Compound & Symmetry & Case & Functional & Remark & Result \\
\hline
monoclinic HfO2 & P21/c & C on O's site next to interstitial H, on the O site with 4 Hf neighbours at a mean 2.20 Å, net spin 1 μB at charge -2 and 0 μB at charge -3 & DD-r2SCAN & one charge is never the lowest (negative U); the pair isn't bound at some charges; such values missed their lab check & vertical emission energy for radiative electron capture at charge state -2 1.86 eV; optical ionization energy (vertical) for electron detrapping from charge -3 3.87 eV \\
monoclinic gallium(III) oxide & - & interstitial C atom (C$_\text{i}$), N↑ − N↓ equivalent to 0 μB at q = 0 and 1 μB at q = -1, higher-lying local minimum at q = 0 & r2SCAN meta-GGA & a lower electronic state was found; the host also self-traps holes; such energies were too low in their lab check & vertical transition energy for radiative hole capture, initial charge state -1 1.16 eV \\
alpha-quartz SiO2 & P3221 & Au on Si's site, net spin 1 μB at charge -2 and 0 μB at charge -3, in a metastable form at charge -2 & DD-r2SCAN & an unsure charge correction; such values missed their lab check & vertical emission energy for radiative electron capture at charge state -2 0.44 eV; optical ionization energy (vertical) for electron detrapping from charge -3 3.61 eV; vertical transition energy for radiative hole capture, initial charge state -3 6.97 eV; vertical hole photoionization energy of the defect in charge state -2 10.14 eV \\
c-silicon & - & substitutional Au next to an interstitial F atom (Au$_\text{Si}$–F$_\text{i}$), spin magnetic moments of 0 and 1 μB in charge states +2 and +1, respectively & HISS & it has rearranged away from the named sites; such values missed their lab check & vertical emission energy for radiative electron capture at charge state +2 1.07 eV; optical ionization energy (vertical) for electron detrapping from charge +1 1.32 eV; vertical transition energy for radiative hole capture, initial charge state +1 0.10 eV; vertical hole photoionization energy of the defect in charge state +2 0.35 eV \\